Calculated properties

FeRu (P4/mmm) | GGA-PBEsol (remark: doubtful) | enthalpy of formation 0.15 eV atom⁻¹